{"formula": "tetragonal rubidium chromium chloride RbCrCl₃", "sg": "I4/mcm", "case": "transition: Curie", "xc": "r2SCAN+U fit to orders", "Curie temperature TC in the mean-field approximation (energy-mapping method) [K]": 327, "Curie-Weiss temperature from energy mapping [K]": 327, "width of the magnon spectrum from mapping the energies of magnetic orders onto a spin model [meV]": 88, "spin-wave stiffness constant from a fit to the energies of magnetic configurations [meV Å²]": 140}
{"formula": "LiVTc2O6", "sg": "R3", "xc": "r2SCAN+U", "cell volume per atom [Å³ per atom]": 10}
{"formula": "NbCoB2", "sg": "Pnma", "xc": "DFT-PBE", "shear modulus μ [GPa]": 173, "modulus of elasticity in tension [GPa]": 431}
{"formula": "monoclinic chromium oxide Cr₅O₈", "sg": "C2/m", "case": "double counting: following, kelvin: 600", "xc": "PBEsol+DMFT at 600 K, paramagnetic", "paramagnetic DMFT band gap [eV]": 0.0, "largest screened local moment along one axis from paramagnetic DMFT [Bohr magnetons]": 2.7, "largest DMFT instantaneous local moment m_inst along the spin quantisation axis [Bohr magnetons]": 2.93}
{"formula": "TiNb4Al2Si", "sg": "I4/mcm", "xc": "DFT-PBE", "formation energy per atom [eV atom⁻¹]": -0.4}
{"formula": "tetragonal Cs₂GeRnF₆", "sg": "I4/mmm", "xc": "r2SCAN+rVV10", "cell volume per atom [Å³ per atom]": 22}
{"formula": "hexagonal plutonium fluoride PuF₃", "sg": "P6₃/mmc", "xc": "DFT-r2SCAN", "calculated min. direct gap [eV]": 1.10}
{"formula": "tetragonal intermetallic YCr₄Fe₈", "sg": "I4/mmm", "xc": "DFT-PBEsol", "maximum on-site magnetic moment [Bohr magnetons]": 1.43, "saturation magnetisation μ_0M_s [T]": 0.67, "unsigned degree of spin polarisation at EF [%]": 17, "magnetic energy difference ΔE = E_other − EFM (lowest-energy other order) [meV per magnetic atom]": 14}